{"compound": "one Zn adatom on free-standing 1L 1H-MoS2 with one substitutional Nb (Nb_Mo)", "system": "as adsorbed, periodic sheet model with 81 atoms", "method": "HSE06+rVV10 on r²SCAN+rVV10 geometries", "HOMO energy relative to the vacuum level on the atom's side [eV]": -5.75, "E_LUMO − E_vac (atom side) [eV]": -4.42}
{"compound": "single Sb adatom on free-standing monolayer h-BN containing a B monovacancy with its 3 edge atoms substituted by O", "system": "as adsorbed, periodic sheet model with 71 atoms", "method": "HSE06+rVV10 on r²SCAN+rVV10 geometries", "HOMO energy relative to the vacuum level on the atom's side [eV]": -5.74, "E_LUMO − E_vac (atom side) [eV]": -2.91}
{"compound": "individual Ni atom on a free-standing 1H-WS2 membrane with a single-atom W vacancy", "system": "as adsorbed, periodic sheet model with 80 atoms", "method": "r²SCAN+rVV10", "HOMO energy relative to the vacuum level on the atom's side [eV]": -5.46, "E_LUMO − E_vac (atom side) [eV]": -4.90}
{"compound": "Ir (single atom) / free-standing 1L h-BN with tetravacancy (1 B + 3 adjacent atoms missing)", "system": "as adsorbed, periodic sheet model with 68 atoms", "method": "r²SCAN+rVV10", "HOMO energy relative to the vacuum level on the atom's side [eV]": -5.19, "E_LUMO − E_vac (atom side) [eV]": -4.18}
{"compound": "isolated Cs atom on substrate-free 1H-WSe2 single layer with a through-thickness Se divacancy, one Se atom missing from each face at the same lateral site", "system": "as adsorbed, periodic sheet model with 79 atoms", "method": "HSE06+rVV10 on r²SCAN+rVV10 geometries", "HOMO energy relative to the vacuum level on the atom's side [eV]": -4.08, "E_LUMO − E_vac (atom side) [eV]": -3.23}
{"compound": "one Rh atom on a free-standing pristine HfSe2 monolayer with the octahedral 1T structure", "system": "as adsorbed, periodic sheet model with 48 atoms", "method": "HSE06+rVV10 on r²SCAN+rVV10 geometries", "HOMO energy relative to the vacuum level on the atom's side [eV]": -5.79, "E_LUMO − E_vac (atom side) [eV]": -4.89}
{"compound": "one Na adatom on free-standing 1L 1H-MoS2 with one substitutional Nb (Nb_Mo)", "system": "as adsorbed, periodic sheet model with 81 atoms", "method": "HSE06+rVV10 on r²SCAN+rVV10 geometries", "HOMO energy relative to the vacuum level on the atom's side [eV]": -5.61, "E_LUMO − E_vac (atom side) [eV]": -3.46}
{"compound": "one W atom on free-standing pristine monolayer 1H-WSe2", "system": "where it lands, in a periodic sheet of 81 atoms", "method": "r²SCAN+rVV10", "HOMO energy relative to the vacuum level on the atom's side [eV]": -4.61, "E_LUMO − E_vac (atom side) [eV]": -3.79}